First-principles data

We ran r2SCAN meta-GGA on the lanthanum magnesium nitride LaMgN₃ (P1̄, #2) and found that its abs(CQ) for Mg is 4.44 MHz and its max. NQR freq. (Mg) is 1.30 MHz. We ran r2SCAN meta-GGA on Co6NiPd (C2/m) and found that its abs(CQ) for Pd is 9.12 MHz and its max. NQR freq. (Pd) is 2.72 MHz. We ran r2SCAN meta-GGA on the lanthanum molybdenum carbide La₂Mo₂C₃ (C2/m, #12) and found that its abs(CQ) for Mo is 10.2 MHz and its max. NQR freq. (Mo) is 3.00 MHz. When BaGdSi4N7 (P63mc) is calculated with r2SCAN meta-GGA, the abs(CQ) for Gd is 106 MHz and the max. NQR freq. (Gd) is 53.2 MHz. We ran r2SCAN meta-GGA on the zirconium nickel antimonide Zr₂Ni₉Sb (P4/mmm, #123) and found that its abs(CQ) for Sb is 47.5 MHz and its max. NQR freq. (Sb) is 14.2 MHz. When LaNbB4 (P6/mmm) is calculated with r2SCAN meta-GGA, the abs(CQ) for Nb is 16.0 MHz, the max. NQR freq. (Nb) is 2.66 MHz, the boron electric field gradient (Vzz) is 0.24 ×10²¹ V/m², the (Vxx − Vyy)/Vzz at the B site is 0.00, the abs(CQ) for B is 0.238 MHz and the max. NQR freq. (B) is 0.119 MHz. When the magnesium manganese phosphide MgMnP (Pnma, #62) is calculated with r2SCAN meta-GGA, the abs(CQ) for Mn is 15.8 MHz, the max. NQR freq. (Mn) is 4.60 MHz, the phosphorus electric field gradient (Vzz) is 1.66 ×10²¹ V/m² and the (Vxx − Vyy)/Vzz at the P site is 0.11. When La2ScSi2 (P4/mbm) is calculated with r2SCAN meta-GGA, the abs(CQ) for Sc is 18.1 MHz, the max. NQR freq. (Sc) is 3.89 MHz, the silicon electric field gradient (Vzz) is 2.58 ×10²¹ V/m² and the (Vxx − Vyy)/Vzz at the Si site is 0.54. When BaAs₂Te₂Se₆ (P1̄, #2) is calculated with r²SCAN+rVV10, the abs(CQ) for As is 95.1 MHz, the max. NQR freq. (As) is 49.8 MHz, the tellurium electric field gradient (Vzz) is -69.9 ×10²¹ V/m² and the (Vxx − Vyy)/Vzz at the Te site is 0.41. We ran r2SCAN meta-GGA on Ba2Ti2Fe2As4O (I4/mmm) and found that its abs(CQ) for Ti is 45.5 MHz, its max. NQR freq. (Ti) is 9.72 MHz, its iron electric field gradient (Vzz) is 2.21 ×10²¹ V/m², its (Vxx − Vyy)/Vzz at the Fe site is 0.90, its oxygen electric field gradient (Vzz) is -0.65 ×10²¹ V/m² and its (Vxx − Vyy)/Vzz at the O site is 0.09. When the palladium platinum antimonide PdPtSb (P4/nmm, #129) is calculated with r2SCAN meta-GGA, the abs(CQ) for Sb is 153 MHz and the max. NQR freq. (Sb) is 46.0 MHz. We ran r2SCAN meta-GGA on Hf2Fe5AlB2 (P4/mbm) and found that its abs(CQ) for Al is 1.68 MHz, its max. NQR freq. (Al) is 0.504 MHz, its boron electric field gradient (Vzz) is -0.23 ×10²¹ V/m², its (Vxx − Vyy)/Vzz at the B site is 0.54, its abs(CQ) for B is 0.225 MHz and its max. NQR freq. (B) is 0.118 MHz. We ran r2SCAN meta-GGA on the magnesium palladium gallium silicide Mg₃PdGa₃Si₂ (P6̄2m, #189) and found that its abs(CQ) for Pd is 79.4 MHz, its max. NQR freq. (Pd) is 23.8 MHz, its gallium electric field gradient (Vzz) is -2.36 ×10²¹ V/m², its (Vxx − Vyy)/Vzz at the Ga site is 0.67, its abs(CQ) for Ga is 9.76 MHz and its max. NQR freq. (Ga) is 5.23 MHz. When the Ca-Pd-Bi compound CaPd₅Bi₂ (I4/mmm, #139) is calculated with r2SCAN meta-GGA, the abs(CQ) for Bi is 319 MHz and the max. NQR freq. (Bi) is 53.1 MHz. We ran r2SCAN meta-GGA on the Ti-Pd-In compound Ti₃Pd₂In₂ (R3̄m, #166) and found that its abs(CQ) for In is 200 MHz and its max. NQR freq. (In) is 33.4 MHz. We ran r2SCAN meta-GGA on the barium silver germanide BaAg₆Ge₂ (P4/mmm, #123) and found that its abs(CQ) for Ge is 41.6 MHz and its max. NQR freq. (Ge) is 6.93 MHz. We ran r²SCAN+U on the strontium cerium chromium oxide Sr₂CeCrO₆ (P2₁/c, #14) and found that its abs(CQ) for Cr is 29.8 MHz and its max. NQR freq. (Cr) is 14.9 MHz. We ran r2SCAN meta-GGA on the Sr-Mg-In compound Sr₅Mg₂In (Pbam, #55) and found that its abs(CQ) for In is 132 MHz and its max. NQR freq. (In) is 21.9 MHz. When the calcium rhodium indium silicide Ca₂Rh₅InSi₂ (P4/mbm, #127) is calculated with r2SCAN meta-GGA, the abs(CQ) for In is 155 MHz, the max. NQR freq. (In) is 25.8 MHz, the silicon electric field gradient (Vzz) is -1.43 ×10²¹ V/m² and the (Vxx − Vyy)/Vzz at the Si site is 0.89. We ran r2SCAN meta-GGA on the Ba-Sr-In compound BaSr₃In₃ (R3̄m, #166) and found that its abs(CQ) for Sr is 35.6 MHz, its max. NQR freq. (Sr) is 5.92 MHz, its indium electric field gradient (Vzz) is -14.6 ×10²¹ V/m², its (Vxx − Vyy)/Vzz at the In site is 0.10, its abs(CQ) for In is 272 MHz and its max. NQR freq. (In) is 45.3 MHz. When ThYbGe₂O₇ (C2, #5) is calculated with r2SCAN meta-GGA, the abs(CQ) for Ge is 29.0 MHz and the max. NQR freq. (Ge) is 4.83 MHz. We ran r²SCAN+rVV10 on the copper scandium tin telluride CuScSnTe₃ (C2/m, #12) and found that its abs(CQ) for Sc is 4.84 MHz, its max. NQR freq. (Sc) is 1.04 MHz, its tin electric field gradient (Vzz) is 7.30 ×10²¹ V/m² and its (Vxx − Vyy)/Vzz at the Sn site is 0.51. When the La-Co-Sn compound La₂Co₂Sn (Cmmm, #65) is calculated with r2SCAN meta-GGA, the abs(CQ) for Co is 34.6 MHz, the max. NQR freq. (Co) is 7.40 MHz, the tin electric field gradient (Vzz) is 10.3 ×10²¹ V/m² and the (Vxx − Vyy)/Vzz at the Sn site is 0.35. We ran r2SCAN meta-GGA on SrPdAl3 (I4mm) and found that its abs(CQ) for Pd is 21.7 MHz and its max. NQR freq. (Pd) is 6.51 MHz.